Calculations on an O atom (bonded to 1 In and 3 Ga at 1.93 to 2.25 Å) in a-InGaZnO (In:Ga:Zn = 1:4:1) (defect-free, quenched sample 5) with r2SCAN with semicore states (remark: such values missed their lab check; a learned potential made the glass) yield an oxygen-17 quadrupolar coupling C_Q of 3.47 MHz. With HSE06 on r2SCAN geometries, we obtain for an O atom (bonded to 3 Ga; 2.68 Å from the defect) at interstitial H (charge -1; as H on metal; nearest metals In at 1.8 Å, Ga at 1.9 Å, Ga at 2.3 Å, In at 2.6 Å and Ga at 3.7 Å) in a-InGaZnO (In:Ga:Zn = 3:2:1) (remark: such values missed their lab check; a learned potential made the glass; usually not the lowest form at this charge; includes a lasting rearrangement of the glass) an oxygen-17 quadrupolar coupling C_Q of 5.65 MHz.